Compound & Space group & System & Method & Remark & γ_surf [J/m2] \\
\hline
GeSiS4 & I-4 & (100) surface & DFT (r2SCAN) & - & 0.47 \\
triclinic (C16H17ONSe)(C16H17O2N) & P1, triclinic & (011) surface plane & r2SCAN+D4 & - & 0.09 \\
Ag3TaTe4 & Pm & (201) surface & DFT (r2SCAN) & perhaps lowered by a distortion & 0.11 \\
monoclinic Al1 Co3 Si5 & C2/c, monoclinic & (11-2) surface plane, treated as non-magnetic & DFT (r2SCAN) & - & 1.66 \\